DFT results

[HSE06+D3(BJ)] Pt3TeSSe4 (space group P3m1, No. 156), -1% biaxial strain parallel to (0001) (remark: doubtful: it relaxed to a cell whose proportions differ from the given one's by over 8%): computed band gap = 0.00 eV
[DFT-r2SCAN] WAlS4 (space group C2/m, No. 12): lowest optical phonon at the zone centre (negative if imaginary) = 87.65 cm⁻¹
[DFT (LDA)] α-SnS (space group Pnma, No. 62), +1% biaxial strain parallel to (100): energy relative to the unstrained cell = 1.334 meV/atom, mean in-plane stress, positive in tension = 0.900 GPa
[MACE-MPA-0 (machine-learned potential)] CdAl4P4S (space group R3m, No. 160): elastic constant C44 = 27.72 GPa, Poisson's ratio (Hill average) = 0.322, longitudinal speed of sound in a polycrystal = 6.738 km/s, transverse speed of sound in a polycrystal = 3.451 km/s, elastic Debye temperature = 413.1 K